Calculated properties

## isolated slab of 2 cation layers cleaved from bulk α-Ga2O3 (corundum, R-3c) along the (11-20) plane, Miller indices referred to a 5.0 × 5.0 × 13.4 Å cell, clean surface
r2SCAN on r2SCAN+rVV10 geometries results
remark: not checked against measurements
energy of the crystal that it was cut from relative to the bulk β (C2/m) phase: 28.6 meV per cation